Simulation summary

[r²SCAN] YRu2As2 (I4/mmm), (1 0 3) slab: surface energy = 1.10 J/m²
[HSE06] Cs2PbW2MoO12 (C2): calculated band gap = 3.79 eV